compound & space group & case & functional & result \\
\hline
HfB12 (hafnium dodecaboride) & Fm-3m & - & WC & N(E) within ~0.4 eV of E_F 0.098 states/eV per atom \\
intermetallic Ta2Nb5Co6 & R-3m & - & PBEsol & N(E) within ~0.4 eV of E_F 1.079 states/eV per atom; Voigt–Reuss–Hill shear modulus 107.2 GPa; Young's modulus (Voigt–Reuss–Hill average) 279.5 GPa; elastic tensor component C11 405.9 GPa; elastic tensor component C12 142.3 GPa; elastic tensor component C13 159.0 GPa \\
Mo2RhPt & Pmm2 & neutral Mo vacancy (site 2 of 2), 32-atom cell & HSE06 & N(E) within ~0.4 eV of E_F 0.570 states/eV per atom \\
Sc2Pt4AlSi & Amm2 & - & r2SCAN & N(E) within ~0.4 eV of E_F 0.316 states/eV per atom \\
Y2Cu3Si & Fmmm & neutral Si vacancy, 36-atom cell & r2SCAN+SOC & N(E) within ~0.4 eV of E_F 0.585 states/eV per atom \\
Ta6AlGe & Pm-3 & Sb substituting for Ge, 1 in 4 & r2SCAN & N(E) within ~0.4 eV of E_F 0.977 states/eV per atom \\
PdAl2 & Fm-3m & Ca substituting for Pd, 7.69% Ca & PBEsol & N(E) within ~0.4 eV of E_F 0.351 states/eV per atom \\
zirconium niobium carbide Zr4NbC5 & R-3m & N_C defect (site 1 of 3), 2.86% N & r2SCAN & N(E) within ~0.4 eV of E_F 0.217 states/eV per atom \\